DFT results

| crystal | symmetry | case | functional | remark | result |
|---|---|---|---|---|---|
| Sn2CdHgTe4 | P2/m | - | N12 | doubtful: it includes the strain energy of another functional's geometry | formation energy from the elements -0.2 eV per atom |
| Zr6Cr | R-3 | - | PBEsol | - | volume per atom 20 Å3/atom |
| europium hydride chloride | P4/nmm | +0.5% uniaxial strain along [110] | PET-OMat-S (machine-learned potential) | - | volume per atom 19 Å3/atom |
| iron(II) oxide | I4/mmm | - | r2SCAN | not the ground state | magnetic moment per atom 0.0 μB/atom |
| Ti3STe5 | P3m1 | - | BEEF-vdW | - | density of states N(E) averaged over approximately EF ± 0.2 eV 0.493 states/eV per atom |
| K3AsP2 | C2/c | +0.8% uniaxial strain along [100] | r2SCAN | - | electron band mass 1.98 m0 |
| PtCo2Ni2Al5 | R3m | - | HSE06 | - | density of states N(E) averaged over approximately EF ± 0.2 eV 0.145 states/eV per atom |
| BeCdSi2As4 | I-4 | - | PBEsol | - | Debye temperature from elastic constants 360.4 K |
| Fe3SnGe | R-3m | spins parallel | PBEsol | - | density of states N(E) averaged over approximately EF ± 0.2 eV 0.593 states/eV per atom; spin polarization near the Fermi level 1.99 %; maximum site-projected spin moment 1.948 μB |
| MgZrTe2 | P63/mmc | - | PBEsol | - | elastic constant C33 118.9 GPa; elastic constant C44 50.66 GPa; polycrystalline Poisson's ratio ν (Hill average) 0.278; polycrystalline longitudinal sound velocity 4.335 km s⁻¹; transverse sound velocity vt of the polycrystalline aggregate 2.402 km s⁻¹; Debye temperature from elastic constants 273.8 K |
| Pt2MoS4Se2 | P-6m2 | - | LDA | doubtful: it includes the strain energy of another functional's geometry | formation energy from the elements -0.2 eV per atom |
| AuAg6 | R-3m | - | PET-OMat-S (machine-learned potential) | - | volume per atom 18 Å3/atom |
| TiRh2Al5 | Cm | +1.6% uniaxial strain along [001], other dimensions held | r2SCAN | - | nearest-neighbor distance averaged over all atoms 2.561 angstrom; smallest first-neighbour distance of titanium 2.705 angstrom; maximum first-shell Ti–neighbour separation r_max 3.406 angstrom |
| V4N | Pm-3m | +1% biaxial strain in the (110) plane | r2SCAN+rVV10 | - | calculated electronic band gap 0.0 eV |
| Cu2SiTe3 | Cm | Cm order | r2SCAN | - | volume per atom 26 Å3/atom |
| Ga4AlP3As2 | Imm2 | - | MS0 | - | harmonic mean of the directional hole effective masses 0.310 m0 |